Calculated properties

alpha-cristobalite SiO2 (101) surface carrying 4.9 × 10¹⁴ single silanols/cm², band of the Si-O stretch of O bonded to Ru and Si (one mode per cell) at the reacting site after the step O-H* + RuCp2 → O-Ru(C5H5)* + CpH, supercell cross-section 1.6 nm² by GGA-PBEsol (remark: not checked against measurements; the product may have lower forms; rough, from few k-points) => IR intensity per cell summed over both in-plane directions 46 km/mol
fully H-covered Si(111) surface (one terminal H per first-layer Si), band of the antisymmetric Si-C stretch of CH3 bonded to Si (mixed with the rock of CH3 bonded to Si; 2 modes per cell) at the reacting site after the step Si-H* + SiMe3(NMe2) → Si-SiMe3* + HNMe2, supercell cross-section 1.2 nm² by r²SCAN+rVV10 (remark: not checked against measurements; the product may have lower forms) => surface-normal component of the infrared intensity per cell 0.0 km/mol
β-Si3N4(0001) with NH2 and NH coverages of 6.0 and 6.0 nm⁻², band of the wag of NH2 bonded to two Si (one mode per cell) at the reacting site after the step N-MoCl4* + NH3 → N-MoCl3(NH2)* + HCl (earlier: MoCl5 binds at N-H and loses Cl as HCl; one surface proton had also moved), supercell cross-section 1.5 nm² by rev-vdW-DF2 (remark: not checked against measurements; the product may have lower forms) => surface-normal component of the infrared intensity per cell 7.5 km/mol